DFT results

With r2SCAN meta-GGA, we obtain for MnBaSb2 (space group I4/mmm) (P = 4 GPa) a calculated VBM–CBM gap of 0.00 eV.